DFT results

compound	space group	functional	mean atomic volume [Å³ per atom]
MoTaNb2C2	P3m1	r2SCAN	14